{"compound": "amorphous SiO2 with 4.1 OH/nm²", "system": "band of the O-H stretch of hydrogen-bonded OH bonded to Si (the higher in wavenumber of 2 such; 2 modes per cell), computational cell 1.5 nm² in area", "method": "r2SCAN+rVV10", "remark": "one small patch, and a learned potential made the glass", "mean length of the bonds involved in the stretch [Å]": 0.971, "longitudinal Cartesian force constant between the bonded atoms [eV/Å²]": 45.0, "H···O hydrogen bond distance [Å]": 1.92}
{"compound": "β-Si3N4(0001) covered with NH2 (6.0 nm⁻²) and NH (6.0 nm⁻²)", "system": "band of the antisymmetric N-C stretch of CH3 bonded to N (mixed with the skeletal bend at Si bonded to two C and two N; one mode per cell) at the reacting site after the step N-H* + SiMe2(NMe2)2 → N-SiMe2(NMe2)* + HNMe2, computational cell 1.5 nm² in area", "method": "r2SCAN+rVV10", "remark": "the product may have lower forms", "mean length of the bonds involved in the stretch [Å]": 1.452, "longitudinal Cartesian force constant between the bonded atoms [eV/Å²]": 20.7, "assigned motion's contribution to the vibrational band [%]": 59}